Q: What does r2SCAN on r2SCAN+rVV10 geometries give for an F atom (bonded to W, and to 2 Hf of the surface; one of 2 alike) of intact adsorbed WF6 on clean (001)-oriented monoclinic HfO2 surface (areal coverage of 0.95 per square nanometer) (remark: the surface is metastable, as it has a lower form; at best metastable, as a reacted form is lower; a bond of the surface opens)?
A: The net Bader charge of the fluorine atom in the ground state is -0.74 e, the Bader charge of F with the core hole (hole charge included) is -0.04 e, the number of electrons gained by the adsorbate on core-hole formation from Bader analysis, which overestimates the charge transfer is 0.24 and the range (max − min) of F 1s shifts over like atoms in the initial-state approximation is 0.06 eV.